| Compound | Space group | Theory | Root-mean-square Fermi velocity [10⁵ m/s] | Plasma frequency along a [eV] | Plasma frequency along b [eV] | Plasma frequency along c [eV] |
|---|---|---|---|---|---|---|
| Pd2SbTe | P-6m2 | r²SCAN | 7.14 | 5.63 | 5.63 | 5.34 |